zinc-blende AlAs (F-43m), Re on Al's site; hybrid DFT (HSE06); minimum Re–As interatomic distance in charge state +2: 2.40 angstrom; displacement of Re from the lattice site in charge state +2: 0.06 angstrom; minimum Re–As interatomic distance in charge state +1: 2.41 angstrom; displacement of Re from the lattice site in charge state +1: 0.04 angstrom; minimum Re–As interatomic distance in charge state 0: 2.40 angstrom; displacement of Re from the lattice site in charge state 0: 0.01 angstrom